DFT results

We ran r2SCAN+rVV10 shifted to the HSE06 gap on cesium cobalt titanium selenide (CsCoTiSe3) [P2_1/m] and found that its refractive index at 589 nm (at 31° from a) is 3.05, its refractive index at 589 nm (along b) is 3.12 and its refractive index at 589 nm (at 58° from c) is 2.95.